First-principles data

amorphous Ta2O5 with 4.7 OH groups/nm², N atom (in C8H20N2OTa; bonded to C and Ta) of the adsorbed product of the step O-Ta(NtBu)(NEt2)2* + H2O → O-Ta(NtBu)(NEt2)(OH)* + HNEt2 (earlier: Ta(NtBu)(NEt2)3 binds at O-H and loses NEt2 as HNEt2), θ = 0.79 nm⁻² by r2SCAN+rVV10 (remark: one small patch, and a learned potential made the glass; the surface is metastable, as it has a lower form; the product may have lower forms) -> d(N–C) 1.44 Å, d(N–Ta) 1.78 Å, z coordinate relative to the highest non-hydrogen atom of the slab without adsorbate 0.3 Å
bare Ir(111) slab, N atom (bonded to 2 C and Zr, and to Ir of the surface; one of 2 alike) of intact adsorbed Zr(NEtMe)4, θ = 0.63 nm⁻² by r2SCAN+rVV10 -> d(N–C) 1.47 Å, d(N–Zr) 2.42 Å, distance from adsorbate N to the bonded surface Ir atom 2.13 Å, z coordinate relative to the highest non-hydrogen atom of the slab without adsorbate 2.3 Å
NH2/NH-terminated β-Si3N4(0001) with 6.0 NH2 nm⁻² and 6.0 NH nm⁻², N atom (in C4H13N2Si; bonded to 2 C and Si) of the adsorbed product of the step N-SiH2(NEt2)* + NH2 → N-SiH(NH2)(NEt2)* + H (earlier: SiH2(NEt2)2 binds at N-H and loses NEt2 as HNEt2), θ = 0.67 nm⁻² by r2SCAN+rVV10 (remark: the product may have lower forms) -> d(N–C) 1.46 Å, d(N–Si) 1.72 Å, z coordinate relative to the highest non-hydrogen atom of the slab without adsorbate 2.5 Å
bare Ta(110) slab, N atom (in C2H5N; bonded to 2 C, and to 3 Ta of the surface) of reacted SiMe2(NMe2)2 (split into C4H12NSi (on Ta), C2H5N (on Ta) and H (on Ta)), θ = 0.81 nm⁻² by r2SCAN+rVV10 (remark: other products may be lower) -> d(N–C) 1.47 Å, minimum adsorbate–substrate bond length d(N–Ta) 2.19 Å, distance from N to the farthest surface Ta atom bonded to it 2.57 Å, z coordinate relative to the highest non-hydrogen atom of the slab without adsorbate 1.6 Å